First-principles data

an interstitial H2 molecule in amorphous InGaZnO4 (cooled at 3 K/ps), mean over sites beside voids
functional: HSE06 + transition-state theory with r2SCAN prefactors
remark: a learned potential made the glass; not checked against measurements
log10 of the lowest-barrier hop's rate per second (charge 0, from H2 to one H on metal and a hydroxyl, at 100 °C): 4.8
log10 of the lowest-barrier hop's rate per second (charge 0, from H2 to one H on metal and a hydroxyl, at 250 °C): 6.9
log10 of the lowest-barrier hop's rate per second (charge 0, from H2 to one H on metal and a hydroxyl, at 400 °C): 8.1